1. Ti4CuBi2 (space group I4/mcm), (101) surface, 6.5 Å film: r2SCAN calculated band gap 0.00 eV
2. PtCu2Al (space group I-4m2), (100) surface, 5.6 Å film: EAM (force field) surface energy 1.81 J/m²
3. Sc4IrBi2 (space group I4/mcm): MACE-MPA-0 (machine-learned potential) lowest optical phonon at the zone centre (negative if imaginary) 50.76 cm⁻¹
4. In3Ag5 (space group Amm2): vdW-DF-cx (remark: doubtful: it includes the strain energy of another functional's geometry) energy of formation -0.03 eV per atom
5. SiGe (space group No. 8), Si-site Mn (MnSi) (next to 3 Ge and 1 Si), 1 in 18: r2SCAN lattice constant a 13.02 Å, lattice constant b 3.936 Å, lattice constant c 5.556 Å, mean distance from the doped site to its 4 nearest neighbours 2.441 Å, change in volume per atom 0.577 %
6. Pt5Ga3 (space group Pbam): r²SCAN+rVV10 density of states within about 0.4 eV of the Fermi level 0.280 states/eV per atom
7. AlPS4 (space group C2/m), sheet, 3 layers: BLYP+D3 hole mass (harmonic mean over directions) 1.025 m_e
8. Au12Ge (space group Im-3): PBEsol energy of formation 0.06 eV per atom